an unsupported (001) nanosheet comprising 6 cationic layers of orthorhombic Pca21-ZrO2 (NH-for-O substitution on both sides, 2 per side per 27 Å² cell, polar c-axis, sides named by the as-cut polarization direction) was studied in r2SCAN+rVV10 (remark: not checked against measurements; the film left that phase as it relaxed, and what it became depends on the search), where its excess stress per face along the cell's 5.06 Å edge (positive if tensile) equals -2.28 N/m, its excess stress per face perpendicular to the cell's 5.06 Å edge (positive if tensile) equals 1.47 N/m and its magnitude of the shear excess stress per face along the cell's 5.06 Å edge equals 4.13 N/m.

[Fe(C4H2O4)(H2O)4]+ (solvent: water) (octahedral, sextet, ligand bound by 2 carboxyl O; ligand, in any protonation state: maleate) was studied in ωB97M-V/SMD//B3LYP-D4 with no outer waters, where its HOMO energy equals -10.249 eV, its LUMO energy (may be a diffuse state) equals -1.843 eV, its continuum solvation energy equals -450.2 kJ/mol and its dipole moment (about the center of mass) equals 20.16 D.

Within LAK on r2SCAN geometries, an O atom (bonded to 2 In and 1 Ga; 2.43 Å from the defect) at an O vacancy holding two H (charge 0; as two H on metals; the missing O was bonded to 2 Ga; nearest metals Ga at 1.7 Å, Ga at 1.9 Å, Ga at 2.6 Å, In at 3.4 Å and In at 3.5 Å) in amorphous In-Ga oxide (In:Ga = 1:2) (remark: such values missed their lab check; a learned potential made the glass; includes a lasting rearrangement of the glass) is found to have a quadrupole coupling C_Q of ¹⁷O of 5.11 MHz.

La on Zr's site next to Y on Zr's site in ZrSiO4 in I41/amd (in its lowest form at each charge) was studied in HSEsol (remark: the supercell may bias an open shell's anisotropy; not checked against measurements), where its slope of the formation energy with tensile biaxial strain in the (001) plane (charge -1, Fermi level at the valence band top) equals -433 meV/%, its slope of the formation energy with tensile strain under uniaxial stress along [100] (charge -1, Fermi level at the valence band top, minimum over orientations) equals -222 meV/% and its slope of the formation energy with tensile strain under uniaxial stress along [100] (charge -1, Fermi level at the valence band top, maximum over orientations) equals -188 meV/%.

Si-site-doped SiGe (F-43m) with 3.7×10²⁰ Mn atoms per cm³ (1.56% of that sublattice) (neutral dopants periodically arranged in the ordered alloy, cell fixed to the undoped r2SCAN one, site point group -43m) was studied in DFT-r2SCAN (remark: not checked against measurements), where its mean nearest-neighbor distance of Mn equals 2.451 Å, its displacement of Mn from the lattice site equals 0.00 Å, its magnetic moment per dopant equals 3.02 μB and its mean nearest-neighbor distance of the replaced atom in the undoped host equals 2.402 Å.

The etch step *GeF + HF(g) → *GeF-F + H (on 1 O) (HF splitting its H-F bond) on fluorine-terminated rutile GeO2(110), terminal F 5.6 nm⁻², bridging F 5.6 nm⁻² (1.07 nm² slab model) was studied in r2SCAN+rVV10 (remark: other bonds change too; sensitive to the slab's thickness; charges from the smooth valence density), where its total Bader charge of the atoms that came from the gas (at the transition state) equals 0.01 e.

Within LDA + Kubo-Greenwood on PBEsol geometries, non-crystalline W60B15N25 (melt-quenched, static structure) (remark: the same calculation in r2SCAN missed its lab check on glasses; some light atoms bonded to each other; a learned potential made the glass) is found to have a residual resistivity of 175 μΩ cm.

A C atom (bonded to 2 H, O and C; one of 4 alike) of intact adsorbed Si(OEt)4 on adsorbate-free Al(111) (coverage 0.91 × 10¹⁴ cm⁻²) was studied in r2SCAN ΔSCF on r2SCAN+rVV10 geometries (remark: not checked against measurements), where its initial-state part of the C 1s shift (relative to C bonded to 2 H, O and C in gaseous Si(OEt)4, after adding the adsorbate-free surface's work function) equals 1.38 eV.

SiCH3 adsorbate on Al/Cu-terminated η2-CuAl(001) slab (axes b < c < a) was studied in optB88-vdW//rev-vdW-DF2 (remark: the same calculation in rev-vdW-DF2 missed its lab check), where its formation energy (against CH4(g), SiH4(g) and H2(g)) equals -0.26 eV.

The band of the bend of CH bonded to two C and Co (mixed with the C-C stretch of CH bonded to two C and Co; the 3rd highest in wavenumber of 6 such; 2 modes per cell) at the reacting site after the step CoCp(CO)2 → Co(C5H5)(CO)* + CO* on adsorbate-free Ru(0001) (A_cell = 1.0 nm²) was studied in rev-vdW-DF2 (remark: not checked against measurements; the product may have lower forms), where its infrared intensity (per cell, field normal to the surface) equals 0.5 km/mol.

palladium silicide (Pd2Si) in P-62m (Fe2P-type, uniaxial tension along [0001], other stress components relaxed) was studied in DFT-r2SCAN (remark: not checked against measurements; approximate; only a few wavevectors were tested), where its true stress at the first instability (by a soft phonon) equals 10.1 GPa and its engineering tensile strain at the first instability equals 12.1 %.

An N atom (in C10H31N5Ta; bonded to H, 2 C and Ta) of reacted Ta(NMe2)5 (turned into C10H31N5Ta (with H from the slab, on O)) on hydroxylated anatase TiO2(001), with 4.7 terminal OH per nm² (coverage 0.78 per nm²) was studied in r2SCAN ΔSCF on r2SCAN+rVV10 geometries (remark: not checked against measurements; the real surface's full reconstruction is left out; other products may be lower), where its core-level N 1s binding-energy shift (relative to N bonded to 2 C and Ta in gaseous Ta(NMe2)5, a mean over 5 such atoms) equals 2.05 eV, its initial-state part of the N 1s shift (relative to N bonded to 2 C and Ta in gaseous Ta(NMe2)5, a mean over 5 such atoms) equals 2.30 eV and its final-state (screening) part of the N 1s shift (relative to N bonded to 2 C and Ta in gaseous Ta(NMe2)5, a mean over 5 such atoms) equals -0.25 eV.

Within DFT-r2SCAN, an In atom (with a share of the trapped electrons; neighbours O at 2.13, 2.14, 2.14, 2.19 and 2.38 Å; nearest metal Zn at 2.88 Å; 2.39 Å from the defect) at an O vacancy holding one H (charge -1; as H on metal; the missing O was bonded to 2 In, 1 Ga and 1 Zn; nearest metals In at 1.7 Å, Ga at 2.0 Å, In at 2.4 Å, Zn at 2.7 Å and Zn at 3.4 Å) in amorphous InGaZnO4 of low density (4.75 g/cm³) (remark: a learned potential made the glass; it may ionize in a larger cell; metals trap two of the electrons, and in HSE06 such forms are almost never as stable as charge +1) is found to have a gain of s electrons in the atom's sphere (relative to the same atom without the defect) of 0.05.

Within r2SCAN on r2SCAN+rVV10 geometries, an O atom (bonded to C; one of 3 alike) of intact adsorbed W(CO)6 on bare β-Si3N4(0001) (coverage 0.67 per nm²) (remark: the surface is metastable, as it has a lower form) is found to have a Bader charge of O (ground state) of -1.15 e, a Bader charge of O (with the core hole, counting its charge) of -0.70 e and an adsorbate's gain of Bader electrons with the core hole (which overstates the charge transfer) of 0.34.

Within B3LYP-D4/C-PCM, the first intermediate in the aqueous cleavage of the Zr-N bond of ZrF3-NH2 (a cluster model of the oxidised surface of a nitride of Zr) by H2O2 (keeping its O-O bond) (3 further explicit waters, etchant at 1 mol/L, a path on which the metal first binds the new group; at this point: with the bond whole and a new group other than water on the metal) is found to have a Zr-N distance (bond to the leaving group) of 2.375 Å.

Within LAK on r2SCAN geometries, a Ga atom (bonded to 5 O; 3.77 Å from the defect) at an O vacancy holding two H (charge 0; as two H on metals; the missing O was bonded to 1 In, 2 Ga and 1 Zn; nearest metals Ga at 2.0 Å, Ga at 2.2 Å, In at 2.3 Å, Zn at 2.8 Å and Ga at 3.4 Å) in a-InGaZnO (In:Ga:Zn = 2:3:1) (remark: such values missed their lab check; a learned potential made the glass) is found to have a quadrupole coupling C_Q of ⁷¹Ga of 10.5 MHz.

F⁻ cleavage of the Si-O bond in Si(CH2NH2)(OH)2-OSiH3, a cluster model of a low-k film or silane monolayer, in aqueous solution (3 additional explicit H₂O, etchant at 1 mol L⁻¹, associative reaction path) was studied in ωB97M-V/SMD//B3LYP-D4 (remark: this method missed its lab check), where its Gibbs energy barrier at 25 °C (largest rise from the reactants or any minimum reached first) equals 57.9 kJ/mol, its log10 of the Eyring rate per bond in s⁻¹ (25 °C, 1 mol/L of etchant) equals 2.6 and its log10 of the second-order Eyring rate constant per bond in L mol⁻¹ s⁻¹ (25 °C, dilute limit) equals 2.6.

Within r2SCAN + one-dimensional multiphonon theory with HSE06 coupling, As_{N}–N_{i} in gallium nitride (GaN) (net magnetization 0 μB (q = +1), 1 μB (q = 0), metastable geometry for q = +1) (remark: the pair isn't bound at some charges; other routes probably dominate; such values missed their lab check badly, and real capture can be far faster) is found to have a direct multiphonon capture cross-section at 300 K (electron capture at charge +1) of 2.6e-20 cm² and a direct multiphonon capture cross-section at 300 K (hole capture at charge 0) of 7.7e-18 cm².

a shorted capacitor of tetragonal (P4mm) PbTiO3 (001) between Rh(001) electrodes (16 cation planes thick, ending in TiO2 below and PbO above, fcc Rh strained to fit the film, abrupt single-domain model, polarized toward the top interface, planes counted from the interface that the polarization points away from) was studied in r2SCAN+rVV10 (remark: not checked against measurements), where its mean cation Bader charge in cation plane 13 equals 2.29 e, its mean cation Bader charge in cation plane 14 equals 1.43 e, its mean cation Bader charge in cation plane 15 equals 2.28 e and its mean cation Bader charge in cation plane 16 equals 1.06 e.

Within r2SCAN+rVV10, a free-standing (111) film of 5 cation layers cut from monoclinic (P21/c) Hf0.5Zr0.5O2 (Hf and Zr in alternate planes, with 3 NH3 taken up on each face per 49 Å² cell) (remark: not checked against measurements) is found to have a spacing between cation layers 1 and 2 (counted from the surface, mean of both faces) of 2.825 Å and a spacing between cation layers 2 and 3 (counted from the surface, mean of both faces) of 2.830 Å.

A Te_{Se} center in arsenic selenide (As2Se3) in C2/m (at the 4i position with 3 As nearest neighbours, average bond length 2.62 Å, under the growth conditions giving the lowest formation energy, Δμ(Te) = -0.01 eV, Δμ(Se) = -0.2 eV vs. the elemental references) was studied in r2SCAN+rVV10 with HSE06 band edges (remark: a lower state may be missing; not checked against measurements), where its formation energy with Fermi level at valence band top (charge 0) equals -0.02 eV and its formation energy with Fermi level in mid gap equals -0.02 eV.

Within r2SCAN ΔSCF on r2SCAN+rVV10 geometries, an F atom (bonded to W, and to Al of the surface; one of 2 alike) of intact adsorbed WF6 on clean a-Al2O3 slab (coverage 0.90 × 10¹⁴ cm⁻²) (remark: its lab check passed, but had no case like this; one small patch, and a learned potential made the glass; partly dissociated, with a bond stretched by over 18%; at best metastable, as a reacted form is lower) is found to have a core-level F 1s binding energy (from the vacuum level of the adsorbate-free surface, calibrated to one measured line) of 692.31 eV.

S_{O}–Zr_{Si} in α-quartz silica (charge -1, spin 1/2, about C1 symmetry, nucleus: O with 2 Si at 1.62 Å, 3.3 Å from the atom with the most spin) was studied in DFT-HSE06, where its isotropic ¹⁷O hyperfine coupling a equals -10.3 MHz, its axial ¹⁷O hyperfine coupling b (A∥ = a + 2b) equals -0.63 MHz, its quadrupole coupling eQVzz/h of ¹⁷O equals -5.31 MHz, its field-gradient asymmetry η equals 0.27, its net spin on the atom (in its Voronoi cell) equals 0.014 electrons and its net s spin on the atom (in its PAW sphere) equals 0.001 electrons.

La_{Hf}–V_{O} in o-hafnia in Pca2_1 (charge 0, spin 1/2, on the O site with 3 Hf at a mean 2.10 Å, about C1 symmetry, nucleus: Hf with 6 O at 2.03 to 2.21 Å, 3.57 Å from the atom with the most spin) was studied in DD-PBE0 on HSE06 geometries (remark: the electron may be partly the host's own), where its net spin on the atom (in its Voronoi cell) equals 0.168 electrons.